## Li$_{3}$Fe$_{4}$ZnO$_{8}$ (No. 2)
PBE+U results
ΔH$_{f}$: -1.85 eV/atom